Computed values

near-interface Si dangling bond (back bonds to two Si, one O) with S added, HfO$_{2}$/SiO$_{2}$ on Si(001), depth 0.5 Å in the Si, lower (001) face against SiO$_{2}$, interface 4 by DFT-HSE06 (remark: one site in one model; the site was built around H, so may be tight; a lower structure may be missing; its depth differs with its charge; not checked against measurements) => binding energy (positive if bound) relative to a free S atom (charge -1 before and after) 4.64 eV, binding energy (positive if bound) relative to a free S atom (Fermi level at mid-gap of Si) 4.11 eV, binding energy (positive if bound) relative to a free S atom (Fermi level at the CBM of Si) 4.64 eV